Compound	Space group	Theory	Theoretical Eg [eV]
Th4TiGe4MoN14	P-4	HSE06	3.0
BiSbSe3	P2/m	r²SCAN+rVV10	0.3